* O4PV (space group I-4), (100) surface plane, film 10.5 angstroms in thickness: WC calculated band gap Eg 0.4 eV